DFT results

With GGA-PBEsol, we obtain for Cd3Mg4S6Se (space group #160) a Debye temperature Θ_D from the average sound velocity of 258.6 K. With OFR2, we obtain for Ti6Zn2As (space group P-62m) a calculated band gap of 0.00 eV. With HSE, we obtain for nickel stannate (space group #148) (under uniaxial strain of -0.75% in the [11-20] direction) a maximum local spin moment of 1.755 μ_B, a strain energy of 0.455 meV/atom and a uniaxial stress (+ tensile, − compressive) of -1.742 GPa. Calculations on Fr2PBr5 (space group #107) with BEEF-vdW yield a V/N of 44.7 Å³ per atom.